## BiCl3 (Pnma)
hybrid DFT (HSE06) results
calculated bandgap energy: 4.38 eV

## NaBeP (P6_3/mmc, No. 194)
r2SCANh results
calculated bandgap energy: 2.28 eV

## KAuS (Cmcm, No. 63)
hybrid DFT (HSE06) results
calculated bandgap energy: 2.99 eV

## LiCaYF6 (P-3, No. 147)
hybrid DFT (HSE06) results
calculated bandgap energy: 10.48 eV

## Mg2FeH5 (I4/mmm, No. 139)
an optimally tuned hybrid results
calculated bandgap energy: 2.46 eV

## CsPdF3 (R-3m, No. 166)
hybrid DFT (HSE06) results
calculated bandgap energy: 3.80 eV

## Rb2LiCoF6 (Fm-3m)
r2SCAN+U results
calculated bandgap energy: 2.39 eV

## Nb4NiB5 (Cmcm, No. 63)
DFT-PBE results
calculated bandgap energy: 0.00 eV

## BI3 (P6_3/m, No. 176)
r2SCAN+rVV10 results
calculated bandgap energy: 2.91 eV

## enargite-type Cu3PS4
hybrid DFT (HSE06) results
calculated bandgap energy: 2.27 eV

## SmCl2F (C2/c, No. 15)
hybrid DFT (HSE06) results
remark: 4f levels left out
calculated bandgap energy: 6.28 eV

## (PI4)(PO2I2) (P1, No. 1)
hybrid DFT (HSE06) results
calculated bandgap energy: 1.98 eV

## Ag2PdCl6 (C2/m)
hybrid DFT (HSE06) results
calculated bandgap energy: 0.92 eV

## (C4H8O2)(Br2)2 (P-1)
r2SCAN+D4 results
calculated bandgap energy: 2.47 eV

## LiBi4Br5 (Cm, No. 8)
HSEsol results
calculated bandgap energy: 1.00 eV

## Mn5As2Se2 (P-4m2, No. 115)
DFT (r2SCAN) results
calculated bandgap energy: 0.79 eV